Computed values

rev-vdW-DF2 gives a two-dimensional crystal of PtSSe (-0.8% biaxial strain in its plane) an energy relative to the unstrained cell of 1.491 meV/atom and a mean in-plane stress, positive in tension of -0.801 N/m. PET-OMat-S (machine-learned potential) gives ZrRuN2 (zirconium ruthenium nitride) (R-3m, no. 166) (+2.4% shear strain between [0001] and [1-100]) an energy relative to the unstrained cell of 3.727 meV/atom and a shear stress of 4.610 GPa. PET-OMat-S (machine-learned potential) predicts that HgZnSe2 (P3m1) (-2.4% uniaxial strain along [1-100]) has an energy relative to the unstrained cell of 2.382 meV/atom and a uniaxial stress, positive in tension of -1.151 GPa. PET-OMAD-S (machine-learned potential) predicts that In6Se7 (indium selenide) (P2_1/m, no. 11) (+0.8% biaxial strain in the (001) plane) has an energy relative to the unstrained cell of 0.679 meV/atom and a mean in-plane stress, positive in tension of 0.520 GPa. GGA-PBEsol gives In2GeSiO7 (Cm, no. 8) (+3% shear strain between [100] and [010]) an energy relative to the unstrained cell of 1.733 meV/atom and a shear stress of 1.500 GPa. PET-OMat-S (machine-learned potential) gives Ba3ZrHf2O9 (barium zirconium hafnium oxide) (P4/mmm, no. 123) (+0.5% biaxial strain in the (001) plane) an energy relative to the unstrained cell of 0.784 meV/atom and a mean in-plane stress, positive in tension of 1.657 GPa. PBE+U gives Pb2HfTiO6 (lead hafnium titanium oxide) (Fm-3m, no. 225) (+2.25% biaxial strain in the (001) plane) an energy relative to the unstrained cell of 13.09 meV/atom and a mean in-plane stress, positive in tension of 6.471 GPa. GFN1-xTB (tight binding) gives Ge3Si (P-6m2) (+3% uniaxial strain along [0001], other dimensions held) an energy relative to the unstrained cell of 8.339 meV/atom and a uniaxial stress, positive in tension of 3.616 GPa. Vashishta (force field) predicts that 2H-carborundum (P6_3mc, no. 186) (+1.5% biaxial strain in the (0001) plane, other dimensions held) has an energy relative to the unstrained cell of 7.744 meV/atom and a mean in-plane stress, positive in tension of 7.787 GPa. GGA-PBEsol predicts that Ge8Se3Te5 (Cm, no. 8) (+3% biaxial strain in the (001) plane, other dimensions held) has an energy relative to the unstrained cell of 12.19 meV/atom and a mean in-plane stress, positive in tension of 2.636 GPa. GGA-PBE predicts that Ga3AlP3As (Amm2) (+1.2% uniaxial strain along [100]) has an energy relative to the unstrained cell of 1.171 meV/atom and a uniaxial stress, positive in tension of 1.438 GPa. GGA-PBE predicts that Ge3Si7 (R3m, no. 160) (+1.5% biaxial strain in the (0001) plane) has an energy relative to the unstrained cell of 5.536 meV/atom and a mean in-plane stress, positive in tension of 2.769 GPa. GGA-PBE predicts that Zn4InGaO7 (P63/mmc) (-2.4% biaxial strain in the (0001) plane) has an energy relative to the unstrained cell of 11.48 meV/atom and a mean in-plane stress, positive in tension of -6.525 GPa. PET-MAD-S 1.6 (machine-learned potential) gives Mg3Al2N4 (magnesium aluminum nitride) (C2/c, no. 15) (-1.5% biaxial strain in the (010) plane) an energy relative to the unstrained cell of 2.491 meV/atom and a mean in-plane stress, positive in tension of -2.445 GPa. Stillinger-Weber (force field) gives CdZn3Se2Te2 (Pm, no. 6) (-2.4% biaxial strain in the (001) plane) an energy relative to the unstrained cell of 11.51 meV/atom and a mean in-plane stress, positive in tension of -2.974 GPa. GGA-PBEsol gives Pb4SSeTe2 (Pmm2, no. 25) (+0.8% biaxial strain in the (010) plane) an energy relative to the unstrained cell of 1.585 meV/atom and a mean in-plane stress, positive in tension of 1.054 GPa. GGA-PBE predicts that CSi3 (P3m1) (+1.2% uniaxial strain along [0001]) (remark: doubtful) has an energy relative to the unstrained cell of 1.940 meV/atom. MACE-MPA-0 (machine-learned potential) predicts that the Fe-Co-Pd-Ni compound Fe3CoPdNi (Amm2, no. 38) (-1.5% uniaxial strain along [001]) has an energy relative to the unstrained cell of 0.651 meV/atom and a uniaxial stress, positive in tension of -1.113 GPa. PET-OMat-S+D3(BJ) (machine-learned potential) predicts that bismuth tellurium chloride (P6_3mc, no. 186) (+4.5% biaxial strain in the (0001) plane) has an energy relative to the unstrained cell of 19.76 meV/atom and a mean in-plane stress, positive in tension of 1.922 GPa. RPBE gives wurtzite beryllium telluride (+1.5% biaxial strain in the (0001) plane) an energy relative to the unstrained cell of 3.758 meV/atom and a mean in-plane stress, positive in tension of 1.870 GPa. GGA-PBE gives the Zr-Ti-Zn-Sn compound ZrTi2Zn2Sn2 (Fmmm, no. 69) (-1% biaxial strain in the (010) plane) an energy relative to the unstrained cell of 3.139 meV/atom and a mean in-plane stress, positive in tension of -2.526 GPa. RPBE+D3 gives SnSiC2 (P3m1, no. 156) (-1.5% biaxial strain in the (0001) plane) an energy relative to the unstrained cell of 7.900 meV/atom and a mean in-plane stress, positive in tension of -6.338 GPa. DFT-LDA predicts that Zn2STe (P3m1) (-2.25% biaxial strain in the (11-20) plane) has an energy relative to the unstrained cell of 8.807 meV/atom and a mean in-plane stress, positive in tension of -2.705 GPa. PET-OMAD-S (machine-learned potential) predicts that PdCo2Si6 (palladium cobalt silicide) (P-3m1, no. 164) (-4.5% biaxial strain in the (10-10) plane) has an energy relative to the unstrained cell of 37.40 meV/atom and a mean in-plane stress, positive in tension of -9.628 GPa.